Task: estimate the GGA-PBEsol result for Cd2HgSeTe2 (space group Cm) (applied [001]–[010] shear of +1.12%) (remark: without LO-TO splitting).
Answer: highest phonon wavenumber at q = 0 (without LO–TO splitting) 176 cm-1

Task: estimate the HSE result for Cs3KAu2AsP (space group Pm).
Answer: calculated electronic band gap 1.44 eV

Q: What does r²SCAN give for WRu (space group Pmma)?
A: The density of electronic states g(E) within roughly 0.2 eV on either side of the Fermi level is 1.004 states/eV per atom and the mean Fermi velocity ⟨v_F⟩ is 3.880 10⁵ m/s.

Task: estimate the GGA-PBEsol result for RbAgI2O6 (space group Pm).
Answer: volume 17.8 A^3/atom

Q: What does HSE give for VCo3S4 (space group P-43m)?
A: The volume is 16.6 A^3/atom.

Task: estimate the GGA-PBEsol result for AgBTe2 (space group C2/m) (remark: without LO-TO splitting).
Answer: highest phonon wavenumber at q = 0 (without LO–TO splitting) 988 cm-1

Task: estimate the r²SCAN result for MgCdSnS3 (space group P3m1).
Answer: volume 20.9 A^3/atom

Q: What does GGA-PBEsol give for TiAgZnCd (space group P4mm)?
A: The elastic Debye temperature θ_D is 296.6 K.